DFT results

Formula	Space group	Case	Functional	Remark	Result
amorphous In-Zn-O with In:Zn = 1:2	-	Zn atom (neighbours O at 1.96, 2.01 and 2.06 Å; nearest metal Zn at 2.63 Å; 1.77 Å from the defect) with the most spin in its sphere at an O vacancy (charge +1; the missing O was bonded to 3 Zn; nearest metals Zn at 1.7 Å, Zn at 1.8 Å, Zn at 2.1 Å, Zn at 2.9 Å and Zn at 3.2 Å)	r2SCAN	a learned potential made the glass; it may ionize in a larger cell; this form is never the stable one in HSE06	integrated s spin density within the atom's PAW sphere 0.063 electrons; atomic p spin population (PAW sphere) 0.052 electrons; spin-up minus spin-down d occupation in the atom's PAW sphere 0.008 electrons
the reaction Ni(iPr-amd)2* → Ni(CH3CH(CH3)NC(CH2)NCH(CH3)CH3)(iPr-amd)* + H* on Ni/Si-terminated NiSi(111) precovered with 2.6 H per nm²	-	1.54 nm² cell, iPr-amd: N,N'-diisopropylacetamidinate	rev-vdW-DF2	this method missed its lab check on clean surfaces' barriers; the layer rearranges into a higher form than its reference, and a lower one may exist; it binds differently on the clean surface	ΔΔE_TS (covered − clean, each vs. gas phase) 0.56 eV
Mg2Cu3Si	P6_3/mmc	-	PBEsol	not checked against measurements	electron-phonon coupling constant λ 0.190; λtr (∥ a) 0.188; λtr along the c axis 0.176; ω_log 23.3 meV
dissociation of adsorbed NBN into adsorbed BN and N on Mo(321)	-	-	optB88-vdW//rev-vdW-DF2	not checked against measurements	reaction energy E_rxn, non-interacting separate adsorbates -0.06 eV
the reaction Mo(OH)* → Mo* + OH* on Mo/Si-terminated tetragonal MoSi2(110)	-	-	RPBE//rev-vdW-DF2	-	activation energy (Ea) relative to the adsorbed reactant state 1.17 eV
gas-phase protolysis CoCp(CO)2 + HCl → CoCl(CO)2 + CpH	-	-	CCSD(T)//ωB97X-D3(BJ)	the same calculation in ωB97M-V missed its lab check on activation energies; its basis overbinds saddles with such heavy atoms, so the barrier is probably too low	ΔH‡ (298 K, singlet path, vs. separated reactants) 128.8 kJ mol⁻¹
thermal ALD of IrAl on Al/Ir-terminated IrAl(110) from Ir(acac)(CO)2, then AlH3(N(CH3)3)	-	doses: 10 Pa for 2 s then 100 Pa for 10 s, with 5 s purges, acac: acetylacetonate	a mean-field microkinetic model on optB88-vdW//rev-vdW-DF2 (worse than guessing on published processes)	this model missed its lab check; growth from the precursor alone may be false; the model has no sink for the precursor's carbon, so any that stays limits growth; the cycles deposit an excess of the co-reactant's metal, with solid Al2O3 favoured; the co-reactant alone keeps depositing its own metal; may be a numerical spike	net Al loading per cycle at T = 200 °C 5100 atoms/nm²; net Ir loading per cycle at T = 200 °C 0.073 atoms/nm²
wurtzite AlN with 8.33% Ca and 8.33% Si on the cation sublattice	-	(0001)-oriented film at -3% biaxial strain, single Al40Ca4Si4N48 special quasirandom structure, monodomain	r2SCAN+rVV10	not checked against measurements	stiffness tensor element c11 404 GPa; stiffness tensor element c12 170 GPa; stiffness tensor element c13 117 GPa; stiffness tensor element c33 408 GPa; stiffness tensor element c44 89 GPa
H-terminated Si0.5Ge0.5(001)-(2×1), pseudomorphically strained to Si (−2.0%)	-	reaction Si3H8(g) + H* → SiH3* + Si2H6(g) (exchange with a surface group; the molecule's Si atom gives one of its own H atoms to the leaving group, and takes the surface's) at a surface Si atom, 2.36 nm² supercell	transition-state theory on RPBE//r2SCAN+rVV10	not checked against measurements; a higher saddle may lie on the way; one random arrangement of the alloy	log10 r (r in s⁻¹ per free site), from the gas phase at 1 Torr and 400 °C -13.2; log10 r (r in s⁻¹ per free site), from the gas phase at 1 Torr and 600 °C -9.8; log10 r (r in s⁻¹ per free site), from the gas phase at 1 Torr and 800 °C -7.7; log10 r (r in s⁻¹ per free site), from the gas phase at 1 Torr and 1000 °C -6.1
a free-standing (001) film of 6 cation layers cut from polar orthorhombic (Pca21) ZrO2	-	polar axis c, at -3% biaxial strain, bare, faces named by its polarization as cut	HSE06 on r2SCAN+rVV10 geometries	not checked against measurements; the film left that phase as it relaxed, and what it became depends on the search	surface excess energy per unit area, averaged over both sides and referenced to the equally strained crystal 1.200 J/m^2; energy relative to the unstrained bulk monoclinic (P21/c) phase 461.2 meV per cation; vacuum level of the positively polarized surface relative to the negatively polarized surface 0.00 eV
single sulfur vacancy in a freestanding 2H-WS2 monolayer at a biaxial tensile strain of 2%	-	-	rev-vdW-DF2	such values missed their lab check	(0/−1) charge transition level above the VBM 1.57 eV; (0/−1) charge transition level below the CBM -0.12 eV; (0/-1) transition level referenced to vacuum -4.30 eV
neutral He atom interacting with a neutral Tl atom in vacuum	-	lowest electronic state found, relative to the separated-atom limit	scalar-relativistic ωB97M-V	not checked against measurements; lacks spin-orbit coupling, which matters here	pair potential V(r) at r = 2 Å 0.706 eV; pair potential V(r) at r = 2.2 Å 0.340 eV; pair potential V(r) at r = 2.4 Å 0.156 eV; pair potential V(r) at r = 2.6 Å 0.065 eV; pair potential V(r) at r = 2.8 Å 0.022 eV
the gas-phase ion-pair formation e⁻ + MoBr2(CO) → MoBr(CO)⁺ + Br⁻ + e⁻	-	-	CCSD(T)//ωB97X-D3(BJ)	not checked against measurements	minimum energy thermochemically required for the reaction at 0 K 7.66 eV
reaction Ru(EtCp)(dmpd)* → Ru(CH3C(CH)CHC(CH2)CH3)(EtCp)* + H* on Ru(0001) precovered with 0.6 (EtCp) per nm²	-	1.59 nm² cell, dmpd: 2,4-dimethylpentadienyl	harmonic transition-state theory on optB88-vdW//rev-vdW-DF2	the same calculation in rev-vdW-DF2 missed its lab check on clean surfaces' barriers; any barrier to entering the layer is left out; may be too fast, as any rise to the separated fragments isn't counted	log10 γ (reaction probability per gas-phase collision with the surface, no blocking by the layer, 300 °C) 0.0
SiO2(101) (α-cristobalite) with 4.9 F nm⁻²	-	ligand transfer F* + Al(CH3)3 → CH3* + AlF(CH3)2, which hands CH3 to a top Si atom (originally bonded to 3 O and 1 F), 1.63 nm² supercell	rev-vdW-DF2//r2SCAN+rVV10	not checked against measurements	binding energy of the reactant on the surface before reaction (negative if bound) -0.38 eV; overall reaction energy, separated reactants to separated products -0.82 eV; ΔE from separated reactants to adsorbed products, prior to desorption -1.32 eV; desorption energy of the gaseous reaction product 0.50 eV
tantalum trialuminide	I4/mmm	Ta on Al's site paired with interstitial Al, lowest-energy configuration found, D0_22 structure	PBEsol + dilute-defect thermodynamics with r2SCAN vibrations	not checked against measurements	log10 ceq (per lattice site) at 400 °C, stoichiometric composition -39.4; log₁₀ of the thermal-equilibrium defect concentration per lattice site at 400 °C for an 0.2 at.% Al excess -45.9; log₁₀ of the thermal-equilibrium defect concentration per lattice site at 400 °C for an 0.2 at.% Ta excess -34.4